Simulation summary

| crystal | system | method | remark | result |
|---|---|---|---|---|
| Al + Ag system (two neutral atoms in free space) | lowest electronic state found, unrestricted calculation | scalar-relativistic r2SCAN | - | net number of unpaired electrons at 1.8 Å 0.00; net number of unpaired electrons at 2 Å 0.00; net number of unpaired electrons at 2.2 Å 0.00 |
| C + Mg system (two neutral atoms in free space) | lowest electronic state found, unrestricted calculation | scalar-relativistic r2SCAN | - | net number of unpaired electrons at 0.3 Å 2; net number of unpaired electrons at 0.35 Å 2; net number of unpaired electrons at 0.4 Å 2; net number of unpaired electrons at 0.45 Å 2; net number of unpaired electrons at 0.5 Å 2; net number of unpaired electrons at 0.6 Å 2 |
| Ba + W system (two neutral atoms in free space) | lowest electronic state found, unrestricted calculation | scalar-relativistic MP2 | unlike r2SCAN's | net number of unpaired electrons at 1.5 Å 2; net number of unpaired electrons at 1.6 Å 2; net number of unpaired electrons at 1.8 Å 2 |
| Zn + Y system (two neutral atoms in free space) | lowest electronic state found, unrestricted calculation | scalar-relativistic LDA | unlike r2SCAN's | net number of unpaired electrons at 0.6 Å 3; net number of unpaired electrons at 1.2 Å 1; net number of unpaired electrons at 1.3 Å 1; net number of unpaired electrons at 1.4 Å 1; net number of unpaired electrons at 2.6 Å 1 |
| Rh + Hf system (two neutral atoms in free space) | lowest electronic state found, unrestricted calculation | scalar-relativistic LDA | unlike r2SCAN's | net number of unpaired electrons at 0.8 Å 1 |
| an isolated pair of neutral Ti and In atoms | lowest electronic state found, spin-unrestricted | scalar-relativistic PBE0 | unlike r2SCAN's | net number of unpaired electrons at 1.8 Å 5 |
| an isolated pair of neutral Ti and Tl atoms | lowest electronic state found, spin-unrestricted | scalar-relativistic r2SCAN | - | net number of unpaired electrons at 1.3 Å 5; net number of unpaired electrons at 1.4 Å 5; net number of unpaired electrons at 1.5 Å 5; net number of unpaired electrons at 1.6 Å 5; net number of unpaired electrons at 2 Å 5; net number of unpaired electrons at 2.2 Å 5 |
| Tc + Pt system (two neutral atoms in free space) | lowest electronic state found, unrestricted calculation | scalar-relativistic r2SCAN | - | net number of unpaired electrons at 0.9 Å 5; net number of unpaired electrons at 1 Å 3; net number of unpaired electrons at 1.1 Å 3; net number of unpaired electrons at 1.2 Å 1; net number of unpaired electrons at 1.3 Å 1; net number of unpaired electrons at 1.4 Å 1 |